formula  symmetry  case  functional  remark  gallium-69 contact hyperfine constant [MHz]  Ga-69 dipolar hyperfine constant A_dip (A∥ = A_iso + 2A_dip) [MHz]
wurtzite GaN  P63mc  Al on Ga's site next to Zn on Ga's site, charge 0, spin 1/2, about C1 symmetry, nucleus: Ga with 4 N at 1.93 to 1.96 Å, 1.95 Å from the atom with the most spin, the 2nd highest in isotropic coupling's size of 3 such  DD-PBE0 on HSE06 geometries  the isotropic part lacks core polarization  -82.0  1.69
β-Ga2O3  C2/m  Al on Ga's site next to Zn on Ga's site, charge +1, spin 1, on the Ga site with 4 O at a mean 1.84 Å and the Ga site with 6 O at a mean 2.00 Å, about C1 symmetry, nucleus: Ga with 4 O at 1.82 to 1.92 Å, 1.92 Å from the atom with the most spin  r²SCAN on HSE06 geometries  the isotropic part lacks core polarization; in a test radical the isotropic part was over 25% off the all-electron value  -31.8  -0.62
zinc-blende GaAs  -  vacancy–Te complex (V_Ga–Te_As), charge -1, spin 1/2, about Cs symmetry, nucleus: Ga with 4 As at 2.44 to 2.49 Å, 5.95 Å from the atom with the most spin, mean of 2 alike  r²SCAN on HSE06 geometries  sensitive to the k-mesh; the isotropic part lacks core polarization; in a test radical the isotropic part was over 25% off the all-electron value  29.4  6.24